Calculated properties

## K4HI3 (No. 123)
PBE+D3(BJ) results
m_e*: 0.39 mₑ